Formula, Symmetry, Case, Functional, Volume [Å3/atom]
orthorhombic ordered Ga0.5Al0.5As0.5Sb0.5, #25, -0.5% isotropic strain within the (001) plane, GGA-PBEsol, 25.7